Simulation summary

- gaseous NbI5, name: niobium pentaiodide: r2SCAN-D4//ωB97X-D3(BJ) (remark: not checked against measurements; includes a large, rough spin-orbit shift) ionization energy without geometry relaxation 8.19 eV
- amorphous InGaZnO4, O atom (bonded to 2 In and 2 Zn; 3.61 Å from the defect) at interstitial H (charge -1; as a hydroxyl; nearest metals In at 2.6 Å, Zn at 2.6 Å, Ga at 2.7 Å, Ga at 2.8 Å and In at 3.0 Å): LAK on r2SCAN geometries (remark: such values missed their lab check; a learned potential made the glass; metals trap two of the electrons, and in HSE06 such forms are almost never as stable as charge +1; includes a lasting rearrangement of the glass) ¹⁷O NMR quadrupolar coupling parameter C_Q 1.56 MHz
- a-In-Ga-O (cation ratio In:Ga = 1:2), O atom (bonded to 1 In and 2 Ga; 2.98 Å from the defect) at an O vacancy holding one H (charge +1; as H on metal; the missing O was bonded to 1 In and 2 Ga; nearest metals Ga at 1.9 Å, Ga at 2.0 Å, In at 2.3 Å, In at 3.3 Å and Ga at 3.5 Å): LAK on r2SCAN geometries (remark: such values missed their lab check; a learned potential made the glass) ¹⁷O NMR quadrupolar coupling parameter C_Q 4.15 MHz
- Mg-Ta co-doped wurtzite AlN with 25% Mg and 12.5% Ta on the cation sites, (0001) film, -3% biaxial strain, one Al30Mg12Ta6N48 SQS: DFT-LDA (remark: not checked against measurements) lattice parameter a 3.105 Å, c-axis lattice constant 5.145 Å
- amorphous mixed oxide of indium, gallium and zinc in the atomic proportions 2:1:3, Zn atom (bonded to 4 O; 3.50 Å from the defect) (the higher in shift of 2 such) at interstitial H (charge -1; as H on metal; nearest metals In at 1.8 Å, In at 2.5 Å, In at 2.9 Å, In at 3.2 Å and Zn at 3.3 Å): r²SCAN (remark: not checked against measurements; a learned potential made the glass; usually not the lowest form at this charge; without the cell's charged background, about 0.2 eV higher per unit of positive charge; with the core hole its sign may differ) initial-state Zn 1s core-level binding energy shift relative to the Zn average in the defect-free film 0.14 eV, initial-state Zn 1s core-level binding energy shift relative to the same atom in the defect-free structure 0.01 eV
- TiN(111) + 1 ML O (next-layer N sites) + 1/3 ML H (on O), reaction O-H* + HfCl4 → O-HfCl3* + HCl at a full inhibitor layer of trimethoxy(propyl)silane (bound by Si(nPr)(OMe)3 + H* → SiC5H13O2* + CH4O; 1.8 per nm²), surface cell area 1.62 nm², p = 10 Pa: transition-state theory on rev-vdW-DF2//r2SCAN+rVV10 (remark: not checked against measurements; an unconfirmed saddle; other bonds change too; the separated products may be too high; with estimated vibrations) log₁₀ of the net reaction rate per surface site (s⁻¹) at 150 °C, side reactions ignored -5.4, log₁₀ of the net reaction rate per surface site (s⁻¹) at 250 °C, side reactions ignored -4.7, log₁₀ of the net reaction rate per surface site (s⁻¹) at 350 °C, side reactions ignored -4.2
- Co (Fm-3m), free-standing 0.4 nm thick (111) film, 2 atomic layers: r2SCAN on rescaled PBEsol geometries (remark: this method missed its lab check on elements' work functions) electron work function 4.95 eV
- reaction 3 Ir(Me-amd)(CO)2(g) + 5/3 Si3H8(g) → Ir3Si5(s) + 3 CH3CHNCH3(g) + 3 HCN(g) + 6 CO(g) + 49/6 H2(g), Me-amd: N,N'-dimethylacetamidinate: r2SCAN+rVV10//rev-vdW-DF2 (remark: this method missed its lab check, putting depositions too far uphill) ΔE_elec of reaction 3.42 eV, reaction free energy at 200 °C with each gas at 1 bar -7.07 eV, reaction free energy at 300 °C with each gas at 1 bar -8.96 eV, reaction free energy at 400 °C with each gas at 1 bar -10.86 eV
- a-Si3N4 with 4.3 NH2/nm² and 4.3 NH/nm², reaction N-H* + Ru(EtCp)(dmpd) → N-Ru(EtCp)* + Hdmpd (Ru(EtCp)(dmpd) = (2,4-dimethylpentadienyl)(ethylcyclopentadienyl)ruthenium) at a full inhibitor layer of acetic acid (bound by AcOH + NH2* → C2H3O2* + NH3; 4.3 per nm²), less one molecule per cell,, lateral cell area: 1.16 nm²: optB88-vdW//r2SCAN+rVV10 (remark: not checked against measurements; its edge-sharing tetrahedra may be unusually reactive; one patch of a glass that a learned potential made; the slab has a lower form) reaction energy from the separated reactants to the adsorbed products 0.75 eV, net reaction energy with reactants and products at infinite separation 1.52 eV
- α-quartz SiO2 (P3221), interstitial Fe, net spin 4 μB at charge 0 and 3 μB at charge -1: HSE mass-weighted structural difference ΔQ = (Σ mi ΔR_i²)^½ between charge states 0 and -1 10.50 amu^½ Å, max. atomic displacement, 0/-1 1.37 Å
- step in which adsorbed MoO(CH3)Cl3 and adsorbed H react to give adsorbed MoOCl3 and adsorbed CH4 on Mo(321): r2SCAN+rVV10//rev-vdW-DF2 (remark: the same calculation in rev-vdW-DF2 missed its lab check; only an estimate, as no saddle converged; further bonds break past the saddle) ETS − EIS, with the reactants adsorbed separately as the initial state 0.93 eV
- dissociative attachment (e + AlH → Al⁻ + H, gas phase): PBE0-D3(BJ)//ωB97X-D3(BJ) (remark: not checked against measurements) thermodynamic energy threshold E_thr at 0 K 2.38 eV
- O-assisted acetylacetonate decomposition (acac* + O* → CH3C(O)CHC(CH2)O* + OH*) on Cu(111), acac: acetylacetonate: r2SCAN+rVV10//rev-vdW-DF2 (remark: the same calculation in rev-vdW-DF2 missed its lab check; a lower minimum lies just before the saddle) ETS − EIS, with the reactants adsorbed separately as the initial state 0.42 eV
- bare MgO(100), O atom (bonded to Mo, and to Mg of the surface; O-Mo 1.71 Å, O-surface Mg 2.18 Å) of intact adsorbed MoO2Cl2, coverage 0.71 per nm²: HSE06 ΔSCF on r2SCAN+rVV10 geometries (remark: its lab check passed, but had no case like this; a bond of the surface opens; less sure, as electrons probably drifted into a level that the hole pulls down) O 1s binding energy (referenced to the vacuum level of the adsorbate-free surface, calibrated to one measured line) 535.85 eV, binding energy offset of the oxygen 1s photoemission peak from the substrate's own peak 2.16 eV
- amorphous mixed oxide of indium, gallium and zinc in the atomic proportions 4:1:1, O atom (of a hydroxyl; neighbours In at 2.20 Å (which has 6 O), Zn at 2.23 Å (4 O), In at 2.33 Å (6 O); H at 0.974 Å; 0.97 Å from the defect) at interstitial H (charge +1; as a hydroxyl; nearest metals In at 2.6 Å, Zn at 2.6 Å, In at 2.7 Å, In at 2.8 Å and Ga at 3.2 Å), 1 eV broadening, energies calibrated against the measured ZnO peak: LAK with a full core hole on r2SCAN geometries (remark: such values missed their lab check; a learned potential made the glass) onset energy of the oxygen K-edge NEXAFS spectrum at the 0.25 Mb level 533.51 eV, E_centroid (O K-edge XAS, 528–548 eV) 538.93 eV, location of the 1st of 3 maxima in the O K-edge absorption cross-section 535.1 eV, energy of the 2nd of 3 peaks in the O K-edge XANES 540.2 eV, O K-edge XANES peak position (peak 3 of 3) 547.0 eV
- SiC (F-43m), P substituting for Si at an undissociated screw dislocation, Burgers vector 1/2⟨110⟩, line along ⟨110⟩, core structure: glide set, reconstructed with a double period, one defect per 12.3 Å of line: r²SCAN nearest-neighbour distance of P in the bulk, charge state +1 1.82 Å, Löwdin charge of P in the bulk, charge state +1 1.29 e
- SiClN(C(CH3)(NCH3))(CH3) adsorbed on Ni-terminated δ-Ni2Si(100) (axes b < a < c): rev-vdW-DF2 net Bader charge of the adsorbate 0.25 e, ΔWF on adsorption, 1.05 nm² per adsorbate -1.05 eV, highest harmonic vibrational frequency of the adsorbate 3061 cm^-1
- Zn-O bond-breaking reaction between HF and Zn(OH)(H2O)2-OZn(OH)(H2O)2 in water (model cluster for oxides of In, Ga, Zn or Sn, including IGZO and ITO), 3 additional explicit H₂O, etchant at 1 mol L⁻¹, path starting with binding of the new group at the metal center: PBE0-D3(BJ)/SMD//B3LYP-D4 (remark: this method missed its lab check; the metal has fewer neighbors than in many solids, so may react far more easily than its film; the metal may hold too few waters; ωB97M-V's barriers on metals are below measured ones; forms with a further bridge, which can be much lower, were left out) largest free energy barrier at 25 °C measured from the reactants or any preceding minimum 43.9 kJ mol⁻¹, log10 of the per-bond transition state theory rate in s⁻¹ at 25 °C in 1 M etchant 5.1
- short-circuited Cr/BaTiO3/Cr heterostructure (tetragonal P4mm film, all layers (001)-oriented), 17 cation planes thick, ending in BaO, bcc Cr strained to fit the film, abrupt single-domain model, polarity named as it started: r2SCAN+rVV10 (remark: not checked against measurements; the film lost most of its polarization as it relaxed; carriers spilled into the film in r2SCAN+rVV10, so barriers and fields reflect a pinned band edge, not the interface) normal component of the zero-field polarisation for the structure at the film's mid-thickness 5.7 μC cm⁻²
- isolated neutral P–Cr atom pair, lowest-energy state found, classical scattering from the repulsive branch, as a function of c.m. collision energy: scalar-relativistic r2SCAN (remark: not checked against measurements) diffusion cross-section Q⁽¹⁾ at E = 100 eV 3.05 Å², diffusion cross-section Q⁽¹⁾ at E = 300 eV 1.83 Å², diffusion cross-section Q⁽¹⁾ at E = 1000 eV 0.865 Å², diffusion cross-section Q⁽¹⁾ at E = 3000 eV 0.388 Å²
- C (Fd-3m), Si(C)–H(i) center, charge -1, atom: C with 3 C at 1.49 to 1.54 Å and 1 Si at 1.74 Å, 1.7 Å from the defect: PBEsol ΔSCF on r2SCAN geometries (remark: such values missed their lab check) C 1s core-level binding energy shift from the defect-free crystal -2.56 eV
- Si(OH)3-OGa(OH)2(H2O) dissolved in water, before the bond indicated by the dash is attacked: B3LYP-D4/C-PCM length of the Si–O bond to the leaving group 1.601 Å
- Si-terminated CoSi2(111) with one Co atom 0.7 Å below the surface replaced by S, optimized geometry has S off its nominal site: r2SCAN+rVV10 on rescaled rev-vdW-DF2 geometries (remark: the same calculation in rev-vdW-DF2 missed its lab check on pure metals; the thin clean slab is slightly more stable with its upper planes slid) energy of substituting sulfur from gaseous H2S less H2 for cobalt, with the removed atom going to ferromagnetic solid cobalt 0.40 eV, impurity segregation energy, E(this site) − E(same site type 3.8 Å deep) -1.48 eV
- gas-phase GeCl3⁺ production via e⁻ + Ge(GeH3)Cl3 → GeCl3⁺ + GeH3 + 2e⁻: ωB97M-V//ωB97X-D3(BJ) (remark: not checked against measurements) thermodynamic energy threshold E_thr at 0 K 11.31 eV
- bixbyite In2O3 (Ia-3), N on O's site next to interstitial H, charge +1, spin 1/2, about C1 symmetry, nucleus: In with 5 O at 2.09 to 2.20 Å and 1 N at 2.55 Å, 2.55 Å from the atom with the most spin: HSE (remark: this charge is never the stable one; the isotropic part lacks core polarization) isotropic hyperfine coupling constant a_iso for ¹¹⁵In -194 MHz, ¹¹⁵In anisotropic HF coupling A_aniso (A∥ = A_iso + 2A_aniso) 11.6 MHz
- gaseous MoCl(NH2), name: amidochloromolybdenum: ωB97M-V//ωB97X-D3(BJ) (remark: not checked against measurements) ionization energy without geometry relaxation 8.02 eV, AIE 7.67 eV, E(neutral) − E(anion) with both at the neutral equilibrium geometry 0.89 eV
- bare W(110) surface, reaction HfCl4 → HfCl3* + Cl* at a full inhibitor layer of diethyl sulfide (bound by Et2S → C2H5S* + C2H5*; 2.7 per nm²), lateral cell area: 1.48 nm²: rev-vdW-DF2//r2SCAN+rVV10 (remark: not checked against measurements) reaction energy from the separated reactants to the adsorbed products -0.71 eV
- antiparallel bilayer of CdI2-type CaCl2 on InSe with its upper layer shifted 5/6 of the cell's long diagonal from AbbA AcB stacking, sites lettered from the bottom, anions in capitals, strained to a common lattice, AbbA BaC is at 1/3: r2SCAN+rVV10 (remark: not checked against measurements) total energy minus that of the AbbA BaC structure 49.74 meV per unit cell, van der Waals gap (distance between facing atomic planes) 3.536 Å, electrostatic potential step Δφ across the slab (vacuum above minus below) 63.0 mV
- a-Ga-Zn-O (cation ratio Ga:Zn = 2:1), Ga atom (bonded to 4 O; 2.52 Å from the defect) at interstitial H (charge -1; as a hydroxyl; nearest metals Ga at 2.5 Å, Ga at 2.5 Å, Zn at 2.9 Å, Ga at 3.0 Å and Ga at 3.2 Å): HSE06 on r2SCAN geometries (remark: such values missed their lab check; a learned potential made the glass; metals trap two of the electrons, and in HSE06 such forms are almost never as stable as charge +1; includes a lasting rearrangement of the glass; the sign means little, as η is near 1) nuclear quadrupole coupling constant C_Q of ⁷¹Ga 15.0 MHz
- CH2CNH adsorbed on the Al-terminated RuAl(100) surface: rev-vdW-DF2 (remark: this method missed its lab check on binding energies) harmonic Gibbs free energy of adsorption at 10 Pa and 200 °C -1.03 eV, harmonic Gibbs free energy of adsorption at 10 Pa and 300 °C -0.75 eV, harmonic Gibbs free energy of adsorption at 10 Pa and 400 °C -0.46 eV
- Al (Fm-3m), B-O pair (interstitial B and interstitial O), 108-site supercell, 3.22 Å apart, sharing 1 host neighbour, B beside 6 Al, O beside 4 Al: r²SCAN excess relaxation volume of the pair over the two separated defects combined -0.2 Å³, largest displacement among the host lattice atoms 0.26 Å, q_Bader(B) -3.62 e, d_min(B-Al) 2.10 Å, q_Bader(O) -1.86 e, d_min(O-Al) 1.85 Å
- H interstitial defect in amorphous Ga2O3: r²SCAN (remark: a learned potential made the glass; not checked against measurements; in r2SCAN it would probably ionise first at some sites) standard deviation of the minimum single-jump activation energy across sites (H hopping among metals, charge -1) 0.46 eV